At the transition-state theory on ωB97M-V//r2SCAN+rVV10 level, the reaction MoOF4 → MoOF3* + F* at a full inhibitor layer of acetic acid (bound by AcOH + OH* → C2H3O2* + H2O; 3.4 per nm²) on non-crystalline SiO₂ with 4.1 surface OH groups per square nanometer (1.45 nm² cell, gas at 10 Pa) (remark: not checked against measurements; one patch of a glass that a learned potential made; the slab has a lower form; with estimated vibrations) shows a log10 of the rate constant of the reaction from the adsorbed state in s⁻¹ (400 °C) of 0.7.